{"formula": "lithium manganese arsenate", "sg": "Pnma, no. 62", "xc": "r²SCAN+U", "shear modulus [GPa]": 41, "Young's modulus [GPa]": 106}